Ge:P (30 nm, 2×10¹⁹ cm⁻³) on Ge:Ga (1×10¹⁷ cm⁻³) after 600 °C/200 s annealing / r²SCAN solubilities by mass action, with pair-diffusion equations / active surface doping concentration: 1.85 10¹⁹ cm⁻³